amorphous InGaZnO4, Zn atom (with a share of the trapped electrons; neighbours O at 1.99, 1.99 and 2.19 Å; nearest metal In at 2.55 Å; 1.61 Å from the defect) at an O vacancy holding one H (charge -1; as H on metal; the missing O was bonded to 3 In and 1 Zn; nearest metals Zn at 1.6 Å, In at 1.9 Å, In at 2.4 Å, In at 2.4 Å and Ga at 3.5 Å) by HSE06 ΔSCF on r2SCAN geometries (remark: not checked against measurements; a learned potential made the glass; metals trap two of the electrons, and in HSE06 such forms are almost never as stable as charge +1; without the cell's charged background, about 0.2 eV higher per unit of positive charge) -> ΔBE(Zn 2p) relative to the Zn mean in the defect-free film 0.30 eV